First-principles data

We ran r²SCAN on an O atom (bonded to 3 In; 3.76 Å from the defect) at interstitial H (charge +1; as a hydroxyl; nearest metals In at 2.6 Å, In at 2.8 Å, In at 2.9 Å, In at 2.9 Å and In at 3.1 Å) in amorphous In-Zn oxide (In:Zn = 5:1) (remark: not checked against measurements; a learned potential made the glass; without the cell's charged background, about 0.2 eV higher per unit of positive charge; with the core hole its sign may differ) and found that its initial-state ΔBE(O 1s) vs. the O mean in the defect-free film is -0.59 eV and its initial-state O 1s core-level binding energy shift relative to the same atom in the defect-free structure is -0.15 eV.